Calculations on an isolated sheet of ordered W$_{0.5}$Mo$_{0.5}$TeS$_{0.5}$Se$_{0.5}$ with LDA (VWN) (remark: doubtful: it includes the strain energy of another functional's geometry) yield an alloy formation energy referenced to the corresponding WMoS$_3$Se and WMoTe$_3$Se sheets of 4.435 meV/atom. With rev-vdW-DF2, we obtain for a sheet of WMoTeS2Se an alloy formation energy referenced to the corresponding WMoS$_3$Se and WMoTe$_3$Se sheets of 30.18 meV/atom.